* polar Pca2₁ ZrO2 with cation-site fractions of 3.12% Ge and 3.12% Sn, mechanically free, single Zr30GeSnO64 SQS, monodomain, long axis as 1, polarization as 3, sign of P taken from the fluorite reference: LDA (remark: not checked against measurements) piezoelectric constant d33 -3.6 pm/V, piezoelectric constant d31 -2.5 pm/V, piezoelectric constant d32 -2.9 pm/V, piezoelectric constant d15 -3.1 pm/V, piezoelectric constant d24 9.8 pm/V, piezoelectric constant d33,f of a clamped film (along c) -5.35 pm/V
* polar Pca2₁ Hf0.5Zr0.5O2 with cation-site fractions of 6.25% Sr and 6.25% W, mechanically free, single Hf14Zr14Sr2W2O64 SQS, monodomain, long axis as 1, polarization as 3, sign of P taken from the fluorite reference: PBEsol (remark: not checked against measurements) piezoelectric constant d33 -2.7 pm/V, piezoelectric constant d31 -4.6 pm/V, piezoelectric constant d32 -2.0 pm/V, piezoelectric constant d15 -3.5 pm/V, piezoelectric constant d24 9.6 pm/V, piezoelectric constant d33,f of a clamped film (along c) -4.83 pm/V
* wurtzite ZnS with Ca on 33.3% of the cation sites, stress-free, one quasi-random Zn32Ca16S48 cell, single domain: LDA (remark: not checked against measurements; uncertain, as one strain is very soft) piezoelectric constant d33 19.5 pm/V, piezoelectric constant d31 -7.3 pm/V, piezoelectric constant d15 -13.7 pm/V
* polar Pca2₁ Hf0.5Zr0.5O2 with cation-site fractions of 9.38% Sc and 9.38% P, mechanically free, single Hf13Zr13Sc3P3O64 SQS, monodomain, long axis as 1, polarization as 3, sign of P taken from the fluorite reference: HSE06 (remark: not checked against measurements) piezoelectric constant d33 2.7 pm/V, piezoelectric constant d31 -3.3 pm/V, piezoelectric constant d32 -3.6 pm/V, piezoelectric constant d15 0.7 pm/V, piezoelectric constant d24 11.0 pm/V, piezoelectric constant d33,f of a clamped film (along c) 0.19 pm/V
* w-ZnS:Cd with Cd at 50% of cation sites, cell and ions relaxed to zero stress, one Zn24Cd24S48 SQS cell, single ferroelectric domain: LDA (remark: not checked against measurements; uncertain, as one strain is very soft) piezoelectric constant d33 4.9 pm/V, piezoelectric constant d31 -2.7 pm/V, piezoelectric constant d15 -7.3 pm/V
* polar orthorhombic Hf0.5Zr0.5O2 whose cation sites are 12.5% Gd and 6.25% Si, with 3.12% of the O sites vacant to compensate, mechanically free, single Hf13Zr13Gd4Si2O62 SQS, monodomain, long axis as 1, polarization as 3, sign of P taken from the fluorite reference: r²SCAN+rVV10 (remark: not checked against measurements; a more distorted form of the stress-free polar phase is lower) piezoelectric constant d33 -2.4 pm/V, piezoelectric constant d31 -1.5 pm/V, piezoelectric constant d32 -1.5 pm/V, piezoelectric constant d15 0.3 pm/V, piezoelectric constant d24 9.4 pm/V, piezoelectric constant d33,f of a clamped film (along c) -3.35 pm/V
* polar Pca2₁ HfO2 with cation-site fractions of 6.25% Ba and 6.25% W, mechanically free, single Hf28Ba2W2O64 SQS, monodomain, long axis as 1, polarization as 3, sign of P taken from the fluorite reference: PBEsol (remark: not checked against measurements; uncertain, as one strain is very soft) piezoelectric constant d33 -2.9 pm/V, piezoelectric constant d31 -7.4 pm/V, piezoelectric constant d32 -0.5 pm/V, piezoelectric constant d15 -3.6 pm/V, piezoelectric constant d24 8.7 pm/V
* cation–anion codoped Pca2₁ Hf0.5Zr0.5O2 (Ga on 3.12% of cation sites, F on 1.56% of anion sites), mechanically free, single Zr16Hf15GaO63F SQS, monodomain, long axis as 1, polarization as 3, sign of P taken from the fluorite reference: r2SCAN (remark: not checked against measurements) piezoelectric constant d33 -1.7 pm/V, piezoelectric constant d31 -4.7 pm/V, piezoelectric constant d32 -2.2 pm/V, piezoelectric constant d15 -4.7 pm/V, piezoelectric constant d24 8.2 pm/V, piezoelectric constant d33,f of a clamped film (along c) -3.62 pm/V
* polar orthorhombic (Pca21) Hf0.5Zr0.5O2 with Ba on 3.12% of the cation sites and W on 3.12% of the cation sites, stress-free, one quasi-random Hf15Zr15BaWO64 cell, single domain, axis 1 the long one and 3 along the polarization as counted from fluorite: PBEsol (remark: not checked against measurements) piezoelectric constant d33 -2.8 pm/V, piezoelectric constant d31 -6.0 pm/V, piezoelectric constant d32 -1.5 pm/V, piezoelectric constant d15 -4.0 pm/V, piezoelectric constant d24 9.7 pm/V, piezoelectric constant d33,f of a clamped film (along c) -5.06 pm/V